Simulation summary

compound & space group & case & theory & result \\
\hline
ordered Sn$_{0.5}$Si$_{2}$Ge$_{1.5}$C & Cm, monoclinic & (010) surface, 3.6 Å thick & PBE & VBM depth below vacuum 4.75 eV \\
Hg$_{2}$ZnS$_{2}$Se & P3m1, trigonal & - & MACE-MPA-0+D3(BJ) (machine-learned potential) & atomic volume 24.9 Å^3/atom \\
ordered Sc$_{0.5}$In$_{0.5}$N & P3m1, trigonal & - & r2SCAN & theoretical energy band gap 1.16 eV \\
chalcopyrite AgGaSe$_{2}$ & - & (110) surface, 4.3 Å thick & HSE06@PBE & E$_{vac}$ − E$_{CBM}$ 3.61 eV \\